Calculated properties

HfTi₂N₂ (Immm, orthorhombic) / r2SCAN+rVV10 / calculated band gap 0.00 eV
Sr3Ni2In3 (C2/m) / r2SCAN / volume 27.2 Å³/atom
Cu₂TiS₄ (Imma, orthorhombic), (011) surface / r2SCAN / surface energy 0.49 J/m2
Cu₆InO₈ (Fm3̄m, cubic) / r2SCAN, harmonic / lowest optical phonon at Γ (negative if imaginary) by r2SCAN 122 cm⁻¹ / highest phonon at Γ without the LO shift by r2SCAN 591 cm⁻¹ / lowest phonon among the waves that double the cell (negative if imaginary) by r2SCAN 71 cm⁻¹ / most imaginary phonon (negative, or 0 if there is none) by r2SCAN 0 cm⁻¹ / top of the phonon spectrum by r2SCAN 591 cm⁻¹ / mean phonon frequency by r2SCAN 344 cm⁻¹
Sc₈RuV₇O₃₂ (C2, monoclinic) / r2SCAN / net magnetic moment 0.00 μB/atom
BaAs₂ (Pc, monoclinic), (010) surface / r2SCAN+rVV10 / ionization energy 4.25 eV
AgGe32Si31 (P-43m), (221) surface / r2SCAN / surface energy 1.40 J/m2
CuAlO₂ (I4̄2d, tetragonal) / HSE06 / net magnetic moment 0.00 μB/atom
Ti4Cd2O (C2/m), (100) surface / r2SCAN / surface energy 1.46 J/m2
Zr₁₀In₃Sn₃ (P6̄2m, hexagonal) / r2SCAN+rVV10 / formation energy -0.53 eV/atom
BiSb₃S₆ (P2₁/m, monoclinic), gap: HSE06, wavelength: 589, thickness: 500 / HSE06 (with r2SCAN's spin-orbit coupling added) / calculated band gap with spin-orbit coupling 1.27 eV / calculated excess of the least direct gap over the band gap with spin-orbit coupling 0.10 eV
ZrCoGa (P6̄2m, hexagonal), (303̄2) surface / r2SCAN / surface energy 1.99 J/m2
LaCd₃As₃ (Ama2, orthorhombic), neutral Cd vacancy (V_{Cd}), Cd-rich / r2SCAN / formation energy 1.29 eV
Sc₃CuO (R3̄c, rhombohedral) / r2SCAN+rVV10 / mean surface energy of the equilibrium shape 1.837 J/m² / share of the equilibrium shape on its main form of face 22 % / flatness of the equilibrium shape 1 / elongation of the equilibrium shape 1 / sphericity of the equilibrium shape 0.97 / formation energy of a 5 nm particle -1.280 eV per atom
GdZnAlGe₂ (P3m1, trigonal) / r2SCAN+rVV10 (remark: the magnetic order is undecided) / net magnetic moment 0.00 μB/atom
YNi₄In₆ (P6̄m2, hexagonal), (202̄1) surface / the study of adsorption in HSE06+D4 (starting from r2SCAN's structures) (remark: on one of two sides that nearly tie) / adsorption energy of H by HSE06+D4 -0.61 eV / adsorption energy of CO by HSE06+D4 -1.934 eV / adsorption energy of H less that of CO by HSE06+D4 1.32 eV
NH4SnI3 (Pnma) / HSE06 / calculated least direct gap 2.65 eV
Gd₃Te₄ (C2/m, monoclinic) / r2SCAN / volume 34.2 Å³/atom
LaScNiP2 (P-3m1) / r2SCAN / shear modulus 66 GPa / Young's modulus 165 GPa
ordered Hf₁.₅Zr₀.₅N (C2/m, monoclinic), S in an interstitial position (Sᵢ) / r2SCAN / binding energy of one added S atom 1.95 eV / volume that one added S atom takes up 11.7 Å³ / change of the cell's net moment with one S atom added 0.00 μB
La₂Pd₃Ag₄ (Cmcm, orthorhombic), spin polarization neglected / r2SCAN / formation energy -0.50 eV/atom
Sr₂HfS₄ (Pbam, orthorhombic) / r2SCANh / calculated least direct gap 2.46 eV / calculated band gap with spin-orbit coupling 2.45 eV / density 4.58 g/cm³ / energy above competing phases 21 meV/atom
RuZn₃ (I4/mmm, tetragonal), (001) surface, sites: 1 / RPA, on RPBE's structures / adsorption energy of H2O in the RPA -0.35 eV / adsorption energy of NH3 in the RPA -0.52 eV / adsorption energy of H2O less that of NH3 in the RPA 0.17 eV
KMo₃Se₃ (P6₃/m, hexagonal), (101̄0) surface / RPBE (remark: on (10−10), C next to K, O to K and Se) / barrier to splitting gaseous CO2 in RPBE 3.101 eV / barrier to splitting adsorbed CO2 in RPBE 3.25 eV / transition-state energy for splitting CO2 in RPBE 3.10 eV